With r2SCAN + Landauer transport, we obtain for the copper-containing Σ = 5 (001) twist boundary in face-centred cubic Ir (substitutional solute on the Ir site, 2.71 atoms nm⁻²) (remark: this method missed its lab check on pure metals' clean boundaries; may not be converged) an excess specific resistance relative to the clean boundary of 0.139 fΩ m², a resistance-area product of 0.743 fΩ m², an average electron reflection coefficient of 60.1 % and a Landauer conductance per unit cross-sectional area of 0.8088 ×10¹⁵ S/m².